Computed values

compound & symmetry & functional & remark & formation energy [eV per atom] & experiment \\
\hline
rhombohedral Ca$_2$Co$_3$Cu & R$\bar{3}$m & r²SCAN & - & 0.09 & - \\
rhombohedral RaSrSe$_2$ & R$\bar{3}$m & optB88-vdW & - & -2.10 & - \\
HfVB2 & Amm2 & HSE & doubtful: it includes the strain energy of another functional's geometry & -0.79 & - \\
tetragonal SrGaAlS$_4$ & P4/nbm & PET-MAD-S 1.6 (machine-learned potential) & - & -1.55 & - \\
rhombohedral Ta$_2$GaC & R$\bar{3}$m & GAM & - & -0.24 & - \\
Au2In & I4/mcm & GGA-PBEsol & - & -0.13 & - \\
triclinic HfZrTiTe$_3$S$_3$ & P1 & optB86b-vdW & doubtful: it includes the strain energy of another functional's geometry & -1.21 & - \\
trigonal Na$_2$NiO$_2$ & P$\bar{3}$m1 & RPA@r²SCAN & doubtful: it includes the strain energy of another functional's geometry & -1.07 & - \\
trigonal GaPSiS & P3m1 & PET-OMat-S+D3(BJ) (machine-learned potential) & - & -0.42 & - \\
HfAgGa & P-6m2 & HSE & doubtful: it includes the strain energy of another functional's geometry & -0.27 & - \\
hexagonal HgCu & P$\bar{6}$m2 & GGA-PBEsol & - & 0.19 & - \\
RbMgCsF4 & I4mm & DFT-LDA & doubtful: it includes the strain energy of another functional's geometry & -3.31 & - \\
rhombohedral TlMnF$_6$ & R$\bar{3}$ & r²SCAN+rVV10 & - & -2.41 & - \\
tetragonal YFe$_2$SiP & I4mm & RPA@r²SCAN & - & -0.84 & - \\
hexagonal NaBeAs & P$\bar{6}$m2 & RPA@r²SCAN & - & -0.53 & - \\
tetragonal GaNbO$_4$ & I$\bar{4}$m2 & MACE-MPA-0+D3(BJ) (machine-learned potential) & - & -2.39 & - \\
tetragonal BaLuTe$_2$ & P4/mmm & optB86b-vdW & doubtful: it includes the strain energy of another functional's geometry & -1.26 & - \\
triclinic V$_{10}$NiPt & P$\bar{1}$ & BLYP & doubtful: it includes the strain energy of another functional's geometry & -0.16 & - \\
tetragonal Hf$_2$Pt$_3$ & I4/mmm & DFT-LDA & - & -1.12 & - \\
β-BiAsO$_4$ & - & SevenNet-l3i5 (machine-learned potential) & - & -1.30 & BiAsO4 (phase not stated): formation enthalpy = -795.21 kJ/mol (298.15 K) \\
CsCaBN2 & I-4m2 & DFT-LDA & - & -0.60 & - \\
chalcopyrite CuTlTe$_2$ & - & HSE & - & -0.23 & CuTlTe2 (phase not stated): formation enthalpy = -72.6 kJ/mol, or -0.188 eV/atom (298 K, EMF) \\
Mo2CSi & Pmm2 & WC & - & -0.07 & - \\
tetragonal LaIrP & I4$_1$md & r²SCAN+rVV10 & - & -1.31 & - \\
triclinic CsLiTeBrCl$_5$ & P1 & PET-OMAD-S (machine-learned potential) & - & -1.23 & - \\
tetragonal TaTiPd$_2$ & P4mm & HSE & - & -0.60 & - \\
tetragonal Rh$_4$Ga$_3$Ge & P4/mmm & r²SCAN & - & -0.61 & - \\
Zr2WGe2Si4 & C222 & DFT-LDA & - & -0.50 & - \\
tetragonal CaSiO$_2$S & P4mm & GGA-PBEsol & - & -2.32 & - \\
tetragonal BeMgSi$_2$As$_4$ & I$\bar{4}$2m & HSE & - & -0.29 & - \\
VMoIrAu & Pmmm & MS-PBEl & - & -0.18 & - \\
tetragonal Ti$_2$NbMg & P4/mmm & r²SCAN & - & 0.09 & - \\